Relaxed structures from a DFT study of the aqueous cleavage of the Si-O bond of Si(CH3)3-OH (a cluster model of a low-k organosilicate) by OH⁻; 3 further explicit waters

They can include metastable forms and fragments. Learned potentials proposed many of the starting structures.

The reactants' complex (3 C, 17 H, 5 O and 1 Si atoms, charge -1, singlet), relaxed in B3LYP-D4 in a continuum of water:
26
pbc="F F F"
C 2.432 -0.109 1.064
Si 0.554 -0.034 0.97
C -0.024 1.498 1.896
C -0.145 -1.55 1.838
O 0.059 0.01 -0.585
O -1.36 2.01 -1.442
O -3.225 0.149 -2.401
O 1.867 -0.005 -2.485
O -1.52 -1.865 -1.454
H 2.889 0.773 0.584
H 2.819 -1.008 0.555
H 2.779 -0.14 2.111
H 0.379 2.416 1.437
H -1.125 1.575 1.889
H 0.306 1.475 2.949
H 0.182 -1.595 2.892
H -1.248 -1.539 1.828
H 0.187 -2.479 1.343
H -0.888 -1.16 -1.08
H -0.773 1.256 -1.092
H -2.641 0.891 -2.124
H -2.72 -0.642 -2.102
H 2.728 -0.031 -2.044
H 1.194 -0.003 -1.731
H -1.867 -2.326 -0.676
H -0.84 2.432 -2.14

The products' complex (3 C, 17 H, 5 O and 1 Si atoms, charge -1, singlet), relaxed in B3LYP-D4 in a continuum of water:
26
pbc="F F F"
C 0.403 1.934 1.747
Si 0.626 0.97 0.146
C 2.435 0.472 0.005
C 0.212 2.109 -1.292
O -1.251 -3.24 -2.072
O -0.338 -0.348 0.133
O -1.79 -0.844 2.262
O 0.695 -2.717 -0.123
O -2.177 -0.621 -1.679
H 1.043 2.833 1.766
H 0.666 1.316 2.622
H -0.643 2.263 1.87
H 3.094 1.357 0.018
H 2.625 -0.076 -0.934
H 2.733 -0.183 0.841
H 0.346 1.594 -2.259
H 0.86 3.002 -1.294
H -0.835 2.453 -1.239
H -0.538 -3.184 -1.395
H -1.673 -2.352 -2.01
H -1.221 -0.628 1.456
H -1.637 -0.108 2.872
H 0.32 -1.78 0.011
H 0.543 -3.173 0.718
H -1.472 -0.473 -0.959
H -3.026 -0.576 -1.214
